First-principles data

Compound; Space group; Case; Functional; Mass-weighted displacement ΔQ between the charge states (-2/-3) [amu^½ Å]; Largest displacement of an atom between the charge states (-2/-3) [Å]
monoclinic hafnium oxide; P21/c; Pd(Hf) center, total magnetic moment 0 μB for q = -2 and 1 μB for q = -3; DD-r²SCAN; 2.25; 0.20